Crystal; Symmetry; Case; Functional; Remark; Result; experiment
B2 RuAl; Pm-3m; +1.5% biaxial strain in the (111) plane; WC+SOC; -; "N(E) within ~0.2 eV of EF 0.792 states/eV per atom; Fermi velocity averaged over the Fermi surface 5.448 10⁵ m/s"; -
Ga2AlAsSb2; P3m1; -; DFT (PBEsol); -; "shear modulus (VRH average) 33.53 GPa; VRH-averaged elastic modulus E 84.22 GPa; elastic stiffness constant C11 108.4 GPa; elastic stiffness constant C12 35.50 GPa; elastic stiffness constant C13 28.74 GPa"; -
scheelite-type RbO4I; -; -; DFT (PBE); -; static relative permittivity 6; -
K3SbS4; R3c; -; DFT (PBE); -; "calculated density 2.487 g/cm3; ⟨dNN⟩ 2.689 Å; length of lattice vector a 11.43 Å; unit-cell edge length c 13.00 Å; avg. 1NN shell distance (S site) 2.373 Å"; -
HgCePd; P-62m; -; DFT (PBEsol); doubtful; net magnetization 0.1 μB per atom; -
Co5Ag6Cu; P3m1; -; MACE-MPA-0 (machine-learned potential); -; bulk elastic modulus 114 GPa; -
ordered AlP0.5As0.5; R3m; -; SevenNet-l3i5 (machine-learned potential); -; volume 22 Å³/atom; -
SrPbTi2O6; Amm2; -; DFT (r2SCAN); -; calculated energy gap 2.7 eV; Pb0.5Sr0.5TiO3 (alloy): optical gap 3.55 eV (film)
V3S4; P63/m; [11-20] axis strained uniaxially by -0.8%; DFT (r2SCAN); -; calculated energy gap 0.0 eV; -
Cr2O3; R-3c; +1% biaxial strain in the (10-10) plane; WC; -; largest local spin magnetic moment μ_spin 2.648 Bohr magnetons; unstrained Cr2O3 (corundum, R-3c): ordered moment 2.76 μB (for Cr, extrapolated to 0 K)
Be4TeO7; F-43m; -1% isotropic strain within the (111) plane; DFT (PBEsol); -; calculated energy gap 1.5 eV; -
SrGa2Se4; Cccm; -; vdW-DF-cx; -; volume 27 Å³/atom; -
AgP2BiSe6; -; sheet; revPBE+D3(BJ); -; effective mass of electrons 0.21 m₀; -
Ti2VSe3Te3; P3m1; -; DFT (PBE); doubtful: it includes the strain energy of another functional's geometry; E_form -0.8 eV atom⁻¹; -
CaLa2TiO6; P21/c; -; MACE-MPA-0 (machine-learned potential); -; minimum optical phonon frequency ω_min at the Γ point (imaginary modes negative) 73.73 cm-1; -
ordered Mg0.5Cd0.25Zn0.25O; Pm; -1% isotropic strain within the (001) plane; DFT (PBEsol); doubtful; static relative permittivity 8; -
ordered W0.5Mo0.5; Imma; -; EAM (force field); -; volume 16 Å³/atom; -
ordered In0.5Al0.5P0.5As0.5; P3m1; -2.4% biaxial strain in (0001), no Poisson relaxation; GFN1-xTB (tight binding); -; "E_strained − E_unstrained 13.10 meV/atom; average in-plane normal stress (+ tensile, − compressive) -3.953 GPa"; -
TiNiTl; P-62m; -; DFT (PBEsol); -; volume 16 Å³/atom; -
HfSSe; R3m; -; DFT-LDA; -; volume 22 Å³/atom; -
IrPt3Si4; Pm; -2.25% isotropic strain within the (001) plane; MACE-MPA-0 (machine-learned potential); -; "E_strained − E_unstrained 15.01 meV/atom; average in-plane normal stress (+ tensile, − compressive) -7.335 GPa"; -
antiperovskite Co3ZnC; -; -; DFT (PBEsol); -; net magnetization 0.2 μB per atom; -
WMo2; C2/m; +1% isotropic strain within the (001) plane; RPBE; -; N(E) within ~0.2 eV of EF 0.542 states/eV per atom; -
In5GaTe2Se4; P3m1; -; PBE+D3(BJ); -; volume 30 Å³/atom; -